formula & space group & case & method & remark & result \\
\hline
indium zinc oxide (amorphous, 2 In per 1 Zn) & - & In atom (neighbours O at 2.05, 2.05, 2.13, 2.13 and 2.48 Å; nearest metal Zn at 3.21 Å; 3.12 Å from the defect) at interstitial H (charge +1; as a hydroxyl; nearest metals Zn at 2.3 Å, Zn at 2.4 Å, In at 2.7 Å, Zn at 2.9 Å and In at 2.9 Å) & DFT-r2SCAN & such values missed their lab check, which had only other elements; a learned potential made the glass & quadrupole coupling C_Q of ¹¹⁵In 205 MHz; field-gradient asymmetry η 0.78 \\
m-HfO2(-111) (bare, then O exchanged for 2 F, 3.1/nm²) & - & recoil ejection of Hf from the surface, kick along the outward normal to the Hf atom, which has 4 Hf-O and 3 Hf-F bonds to the surface and lies 1.78 Å below the highest atom, 1.31 nm² cell at 0 K & PBEsol on r²SCAN geometries & not checked against measurements & frozen-atom removal energy (to take neutral Hf far away with every atom frozen) 25.84 eV \\
gaseous As(iPr)Cl2 & - & name: dichloro(isopropyl)arsine & binary-encounter-Bethe (BEB) theory on G0W0 levels//ωB97X-D3(BJ) & not checked against measurements & electron energy at the peak of the ionization cross section 68 eV \\
hexagonal tantalum diboride (TaB2) & P6/mmm, No. 191 & Rh at the B position & DFT-r2SCAN & not checked against measurements; the ideal crystal is unstable in this method & solution energy (against bulk Rh and bulk B) 1.11 eV \\
diamond cubic Si & Fd-3m & S on Si's site next to Se on Si's site, charge 0, C3v symmetry & PBEsol at r²SCAN's lattice & - & mean distance from S to 3 Si neighbours (for the defect's S, 64-site cell, one k-point) 2.297 Å \\
H2 on CoSi2(111) with Si termination and an Cl precoverage of 9.9 per nm² & - & 1.12 nm² cell & r²SCAN+rVV10//rev-vdW-DF2 & the same calculation in rev-vdW-DF2 missed its lab check on clean surfaces; the surface itself rearranges; the layer rearranges into a lower form than its reference; may include a further rebuilding of the surface & adsorption energy (negative if bound) -0.04 eV; change in adsorption energy from the clean surface (positive if weaker) 0.00 eV \\
cubic iridium (Ir) & Fm-3m, No. 225 & randomly placed In atoms on Ir sites, 2.9 per 100 lattice sites & LDA on PBEsol geometries & - & density of states at the Fermi level 0.89 states/(eV atom) \\
β-Si3N4(0001) functionalized with NH2 at 6.0/nm² and NH at 6.0/nm² & - & band of the symmetric C-H stretch of CH3 bonded to C (2 modes per cell) at the reacting site before the step N-Hf(NH2)(NEtMe)2* + NH3 → N-Hf(NH2)2(NEtMe)* + HNEtMe (earlier: Hf(NEtMe)4 binds at N-H and loses NEtMe as HNEtMe, then NH3 replaces the grafted group's NEtMe with NH2, releasing HNEtMe), 1.5 nm² cell & DFT-PBEsol & such values missed their lab check in r2SCAN+rVV10 & harmonic wavenumber (intensity-weighted mean) 2935 cm-1 \\
cubic indium phosphide (InP) & F-43m, No. 216 & Fe on In's site at the P core of the 30° Shockley partial, Burgers vector 1/6⟨112⟩, line along ⟨110⟩, glide plane (111), core structure: glide set, with its core atoms paired along the line, one defect per 16.7 Å of line & DFT-r2SCAN & not checked against measurements; includes the potential of a charged line, which depends on the cell & transition level above the bulk valence band (0/-1, at the core) 0.57 eV \\
zinc oxide (ZnO) & - & Ag at the Zn position neighboring Na at the Zn position, in its lowest form at each charge & DFT-r2SCAN & a doubtful electronic state; not checked against measurements & lowest principal value of the elastic dipole (positive if it expands the crystal) (charge 0) 7.7 eV; middle principal value of the elastic dipole (positive if it expands the crystal) (charge 0) 8.8 eV; highest principal value of the elastic dipole (positive if it expands the crystal) (charge 0) 11.8 eV \\
the reaction Ru(CH2CHCH2)2(cod)* → Ru(cyclo[CCH2CH2CHCHCH2CH2CH])(CH2CHCH2)2* + H* on Ru(0001) precovered with 1.9 CH2CHCH2 per nm² & - & 1.59 nm² cell, cod: 1,5-cyclooctadiene & rev-vdW-DF2 & this method missed its lab check on clean surfaces' barriers; the barrier may be too high, as the path starts above the reactants' lowest state & activation barrier from the adsorbed reactant 1.31 eV; energy of the transition state less that on the clean surface, both relative to the gas 0.79 eV \\
an N dangling bond (backed by three Ga) with added F near the interface of Si3N4 on the polar faces of GaN & - & 1.0 Å into the GaN from interface 2, the N face, (000-1), of GaN against Si3N4 & DFT-HSE06 & one site in one model; the site was built around H, so may be tight; a lower structure may be missing; the passivant doesn't stay bonded at the defect; the defect moves or rebonds away from this site; its depth differs with its charge; not checked against measurements & binding energy (positive if bound) relative to interstitial F 4.9 Å into the GaN (Fermi level at mid-gap of GaN) 2.75 eV; binding energy (positive if bound) relative to interstitial F 4.9 Å into the GaN (Fermi level at the CBM of GaN) 2.75 eV \\
reaction [Fe(C6H4O2)(H2O)4] + C6H4O2²⁻ ⇌ [Fe(C6H4O2)2(H2O)]²⁻ + 3 H2O in aqueous solution & - & ligand, in any protonation state: catecholate & ωB97M-V/SMD//B3LYP-D4 with 12 explicit outer waters & this method missed its lab check; the method's mean absolute error on like measurements is 2.5 log units & log10 of the binding constant at 25 °C 4.9; standard Gibbs energy of reaction at 25 °C -27.8 kJ/mol \\
non-crystalline In–Ga–Zn oxide with [In]:[Ga]:[Zn] = 1:2:1 & - & Zn atom (bonded to 4 O; 3.73 Å from the defect) at an O vacancy (charge 0; the missing O was bonded to 1 In and 2 Ga; nearest metals Ga at 1.5 Å, Ga at 1.8 Å, In at 2.9 Å, In at 2.9 Å and Zn at 3.2 Å) & DFT-r2SCAN & such values missed their lab check; a learned potential made the glass & quadrupole coupling C_Q of ⁶⁷Zn 25.5 MHz; field-gradient asymmetry η 0.19 \\
OH/H-terminated Ge(100)-(2×1) (one of each per dimer, all OH on the same side of the dimer row) & - & Cl atom (in Cl3Ti; bonded to Ti; one of 3 alike) of the adsorbed product of the step O-H* + TiCl4 → O-TiCl3* + HCl, coverage 0.78 per nm² & PBEsol ΔSCF on r²SCAN+rVV10 geometries & not checked against measurements; the product may have lower forms & core-level Cl 2p3/2 binding-energy shift (relative to Cl bonded to Ti in gaseous TiCl4) -2.33 eV \\
hydroxylated (101) face of α-cristobalite SiO2 with 4.9 OH nm⁻² present as single silanols & - & band of the Si-O stretch of OH bonded to Si (mixed with the motion of the slab's own bonds; 5 modes per cell) at the reacting site after the step O-SiMe3* + Al2Me6 → O-Al2Me5* + SiMe4 (earlier: SiMe3(NMe2) binds at O-H and loses NMe2 as HNMe2), 1.6 nm² cell & DFT-PBEsol & not checked against measurements; the product may have lower forms; rough, from few k-points & infrared intensity (per cell, summed over both in-plane directions) 240 km/mol \\
interstitial Mo in amorphous Ge2As3Se5 & - & charge +4, Fermi level at mid-gap, mean over cells' lowest sites & DFT-r2SCAN & not checked against measurements; a learned potential made the glass; charge or spin leaves the guest in some cells; the guest binds to a flaw of the glass in some cells & solution energy (against bulk Mo) 3.19 eV; solution energy (against a free Mo atom) -2.43 eV \\
4H-SiC & P63mc & Al on Si's site next to F on C's site, 4H polytype, charge +1, spin 1/2, on the hexagonal site of Si and the quasi-cubic site of C, about Cs symmetry, nucleus: Si with 4 C at 1.84 to 1.90 Å, 3.15 Å from the atom with the most spin & r²SCAN on HSE06 geometries & this charge is never the stable one; the isotropic part lacks core polarization & isotropic ²⁹Si hyperfine coupling a -92.3 MHz; axial ²⁹Si hyperfine coupling b (A∥ = a + 2b) -1.63 MHz \\
bare m-ZrO2(-111) surface & - & surface O atom (bonded to 2 Zr, and to Si of the adsorbate; 0.2 Å above the adsorbate-free surface's top heavy atom) beside reacted SiH3Cl (split into SiH3 (on O) and Cl (on Zr)), coverage 0.75 per nm² & r²SCAN on r²SCAN+rVV10 geometries & other products may be lower & Bader charge of O (ground state) -1.51 e; Bader charge of O (with the core hole, counting its charge) -0.89 e \\
gaseous Ir(MeCp) & - & name: (methylcyclopentadienyl)iridium & binary-encounter-Bethe (BEB) theory on G0W0 levels//ωB97X-D3(BJ) & not checked against measurements & electron-impact ionization rate coefficient (Maxwellian electrons, kT = 2 eV) 2.6e-15 m³/s; electron-impact ionization rate coefficient (Maxwellian electrons, kT = 3 eV) 1.3e-14 m³/s; electron-impact ionization rate coefficient (Maxwellian electrons, kT = 5 eV) 5.4e-14 m³/s; electron-impact ionization rate coefficient (Maxwellian electrons, kT = 10 eV) 2.1e-13 m³/s \\
gaseous Al(CF3) & - & name: (trifluoromethyl)aluminium & binary-encounter-Bethe (BEB) theory on G0W0 levels//ωB97X-D3(BJ) & not checked against measurements & electron energy at the peak of the ionization cross section 92 eV \\
gallium zinc oxide (amorphous, 5 Ga per 1 Zn) & - & O atom (bonded to 3 Ga; 2.83 Å from the defect) at an O vacancy holding one H (charge +1; as H on metal; the missing O was bonded to 3 Ga; nearest metals Ga at 1.9 Å, Ga at 2.0 Å, Ga at 2.1 Å, Ga at 3.0 Å and Ga at 3.5 Å) & HSE06 on r²SCAN geometries & such values missed their lab check; a learned potential made the glass & quadrupole coupling C_Q of ¹⁷O 5.01 MHz \\
V_O + H near the Al2O3/GaN(0001) interface & - & 1.1 Å into the amorphous Al2O3 from interface 2, the N face, (000-1), of GaN against Al2O3 & DFT-r2SCAN & one site in one model; the defect moves or rebonds away from this site; includes a wider rearrangement of the stack; not checked against measurements & binding energy (positive if bound) relative to a free H atom (charge -1 before and after) 2.10 eV \\
Mo(110) with no preadsorbed species & - & band of the antisymmetric Si-F stretch of F bonded to Mo and Si (one mode per cell) at the reacting site before the step F* + SiF3* → SiF4 (earlier: SiF4 dissociates at its bond to F), 1.1 nm² cell & r²SCAN+rVV10 & such values missed their lab check in r2SCAN+rVV10 & harmonic wavenumber 713 cm-1 \\